Q: What does r²SCAN ΔSCF give for an O atom (neighbours Ga at 1.88 Å (which has 4 O), Ga at 1.89 Å (4 O), In at 2.27 Å (5 O); 2.92 Å from the defect) at an O vacancy holding one H (charge +1; as H on metal; the missing O was bonded to 2 In and 1 Ga; nearest metals Ga at 1.9 Å, In at 2.2 Å, In at 2.4 Å, Ga at 3.0 Å and Ga at 3.4 Å) in amorphous In-Ga-O with In:Ga = 1:2 (remark: not checked against measurements; a learned potential made the glass; without the cell's charged background, about 0.2 eV higher per unit of positive charge)?
A: The O 1s chemical shift in binding energy, referenced to the average of all O sites in the defect-free film is 0.47 eV.

Task: estimate the binary-encounter-Bethe (BEB) theory on Hartree-Fock orbitals with an ωB97M-V threshold result for gaseous RhCp(thf) (name: (cyclopentadienyl)(tetrahydrofuran)rhodium) (remark: not checked against measurements; Hartree-Fock's electronic state may differ from DFT's).
Answer: electron-impact ionisation rate coefficient for Maxwellian electrons at kT = 2 eV 2.1e-15 m³/s, electron-impact ionisation rate coefficient for Maxwellian electrons at kT = 3 eV 1e-14 m³/s, electron-impact ionisation rate coefficient for Maxwellian electrons at kT = 5 eV 4.8e-14 m³/s and electron-impact ionisation rate coefficient for Maxwellian electrons at kT = 10 eV 2.1e-13 m³/s

Q: What does HSE06 ΔSCF on r²SCAN+rVV10 geometries give for a surface Zn atom (bonded to 3 O; 1.9 Å below the surface's top heavy atom; one of 2 alike) of bare amorphous InGaZnO4 (remark: its lab check passed, but had no case like this; one small patch, and a learned potential made the glass; its calibration, in a metal, may not carry over)?
A: The Zn 2p3/2 core-electron binding energy (CEBE) relative to vacuum after calibration to a single measured line is 1028.32 eV.

Q: What does r²SCAN+rVV10 give for a polar o-phase (Pca21) Hf0.5Zr0.5O2 (111) film with 5 layers of metal ions and vacuum on both sides (c-axis polarization, Hf and Zr occupying alternate planes, 1×2 lateral cell, adsorbed OH⁻ on the positive face and H⁺ on the negative face, each at a coverage of 3 per 91 Å²) (remark: not checked against measurements)?
A: The interlayer spacing between cation layers 1 and 2 (numbered from the positively polarized surface) is 2.919 angstrom, the interlayer spacing between cation layers 2 and 3 (numbered from the positively polarized surface) is 2.913 angstrom, the interlayer spacing between cation layers 3 and 4 (numbered from the positively polarized surface) is 2.938 angstrom and the interlayer spacing between cation layers 4 and 5 (numbered from the positively polarized surface) is 2.939 angstrom.

Task: estimate the r²SCAN+rVV10 result for 5-atom Ni cluster on α-cristobalite SiO2(101) with 4.9 F per 100 Å² (energetically preferred flat adsorption geometry) (remark: a lower flat form between the capping groups may have been missed).
Answer: shortest Ni-Ni bond length in the cluster 2.21 angstrom, closest contact with a surface F atom 2.24 angstrom, net Bader charge of the cluster 0.13 e, sum of the Hirshfeld spin moments of the cluster atoms 5.8 μ_B and cluster/support interaction energy with the isolated cluster kept at its adsorbed geometry (positive for attraction) 0.74 eV

Task: estimate the a collision-limit estimate on ωB97M-V//PBE0-D3(BJ) result for the gas-phase reaction HfCl3(SH) → HfCl3 + SH (remark: not checked against measurements).
Answer: upper bound on log10(k∞/s⁻¹) at 200 °C -25.6, upper bound on log10(k∞/s⁻¹) at 300 °C -18.2 and upper bound on log10(k∞/s⁻¹) at 400 °C -13.0

Q: What does RPBE on r²SCAN geometries give for dissolved W in Ti2N (P42/mnm) (rich limits set by the pure elements or spontaneous vacancies, ignoring other compounds) (remark: not checked against measurements)?
A: The equilibrium Ea for interstitial diffusion from the ground-state site, Ti-rich is 5.44 eV and the equilibrium Ea for interstitial diffusion from the ground-state site, N-rich is 7.21 eV.

Task: estimate the B3LYP-D4/C-PCM result for the second transition state in the aqueous cleavage of the Si-O bond of Si(OSi(OH)3)(OH)2-OSi(OH)3 (a cluster model of SiO2) by F⁻ (3 further explicit waters, etchant at 1 mol/L, associative path; at this point: Si-O breaks).
Answer: Si–O_LG distance (LG: leaving group) 2.384 angstrom and imaginary frequency (absolute value) 119 cm⁻¹

Task: estimate the scalar-relativistic MP2 result for an isolated Cd⁰–Ir⁰ atom pair (state: lowest found, energy reference: free atoms) (remark: not checked against measurements; lacks spin-orbit coupling, which matters here).
Answer: interaction energy at a separation of 1.1 Å 182.3 eV, interaction energy at a separation of 1.2 Å 118.1 eV, interaction energy at a separation of 1.3 Å 76.88 eV, interaction energy at a separation of 1.4 Å 49.48 eV, interaction energy at a separation of 1.5 Å 32.06 eV and interaction energy at a separation of 1.6 Å 20.53 eV

Q: What does rev-vdW-DF2//r²SCAN+rVV10 give for the reaction SnCl2(g) → SnCl2* (addition to dangling bonds; the Sn atom bridges the two sites) at neighbouring atoms of two dimers in one row (bare Si and bare Si) on (2×1) Si(001) at zero adsorbate coverage (simulation box cross-sectional area: 2.36 nm2) (remark: not checked against measurements; other bonds change too)?
A: The E_rxn of the product vs. separated reactants is -2.06 eV.

Q: What does r²SCAN on r²SCAN+rVV10 geometries give for one Ne atom in amorphous Si2N2O (at one cell's bottleneck, in a ring of 5 Si, 4 N and 1 O atoms, centred 2.07 Å from the nearest atom of the undisturbed glass, closest contact Ne to N 2.31 Å) (remark: not checked against measurements; a learned potential made the glass)?
A: The percolation barrier for permeation through the glass, measured from the free gas is 1.88 eV and the migration barrier from the lowest-energy site to the highest saddle point on the most favorable path through the glass is 1.79 eV.

Task: estimate the r²SCAN+rVV10 result for La-doped polar orthorhombic ZrO2 (Pca2₁) with La on 6.25% of cation sites, compensating vacancies on 1.56% of O sites, and the dopants filling adjacent cation planes normal to b in turn (free of stress, Zr30La2O63 per cell, coherent 180° polarization switching through the tetragonal (t) phase) (remark: not checked against measurements).
Answer: energy barrier for polarization reversal 41.9 meV per formula unit, energy difference between the reversed and initial states at fixed dopant positions 24.4 meV per formula unit and spontaneous polarisation along c, taken as half the switched charge 47.3 μC/cm2

Task: estimate the LC-ωPBE-D3(BJ)/SMD//B3LYP-D4 result for Ge-H oxidation in Ge(SiH3)2F-H (SiGe model cluster) by CH3COOOH(aq) (explicit solvation by 3 extra waters, 1 molar etchant, oxidation in more than one elementary step) (remark: this method missed its lab check; the change with temperature is unreliable; B3LYP-D4 and ωB97M-V disagree, so the saddle may be misplaced; ωB97M-V's barriers for Ge and SiGe are far above those from measured etch rates).
Answer: log10 of the Eyring rate constant per bond (s⁻¹) at 80 °C and 1 M etchant -10.5

Task: estimate the B2GP-PLYP-D3(BJ)//ωB97X-D3(BJ) result for the gas-phase ion-pair formation e⁻ + HfCp(OMe) → Hf(OMe)⁺ + Cp⁻ + e⁻ (remark: not checked against measurements).
Answer: minimum energy thermochemically required for the reaction at 0 K 8.59 eV

Task: estimate the unimolecular rate theory on PBE0-D3(BJ) result for gaseous Ru(MeCp)2 (at 10 Pa with 100 Pa N2 as the bath gas) (remark: the same calculation in ωB97M-V missed its lab check on main-group rates).
Answer: log10 of the upper limit to the total single-step unimolecular decomposition rate in s⁻¹ at 100 °C -35.1, log10 of the upper limit to the total single-step unimolecular decomposition rate in s⁻¹ at 200 °C -24.1, log10 of the upper limit to the total single-step unimolecular decomposition rate in s⁻¹ at 300 °C -16.9, log10 of the upper limit to the total single-step unimolecular decomposition rate in s⁻¹ at 400 °C -11.9 and lower bound on the temperature at which the total one-step unimolecular decomposition rate reaches 0.01 s⁻¹ 745 °C

Q: What does scalar-relativistic r²SCAN give for an isolated F⁰–W⁰ atom pair (lowest electronic state found, interaction energy divided by the bare nuclear Coulomb repulsion) (remark: not checked against measurements)?
A: The Coulomb screening function at an internuclear distance of 0.2 Å is 0.217, the Coulomb screening function at an internuclear distance of 0.25 Å is 0.166, the Coulomb screening function at an internuclear distance of 0.3 Å is 0.129, the Coulomb screening function at an internuclear distance of 0.35 Å is 0.0996, the Coulomb screening function at an internuclear distance of 0.4 Å is 0.0783 and the Coulomb screening function at an internuclear distance of 0.45 Å is 0.0625.